First-principles data

Compound, Space group, Functional, Largest long-lived d-shell local moment in the paramagnetic state [μB], Largest instantaneous d-shell magnetic moment [μB]
Fe4HfMg, F-43m, PBEsol+DMFT, 1.007, 2.000
Al3RuZr3Ge2, P31m, PBEsol+DMFT, 0.000, 1.424